DFT results

PBEsol gives Si: the Si(001) surface with 3 O and 3 H added, structure f49647 an energy difference ΔE with respect to the starting configuration of -0.21 eV.